Pb₂Sn₂SeSTe₂ (No. 25); DFT-LDA (remark: doubtful: it includes the strain energy of another functional's geometry); excess enthalpy over a mechanical mixture of Pmm2 PbSnSeTe and Pmm2 PbSnSTe 7.575 meV/atom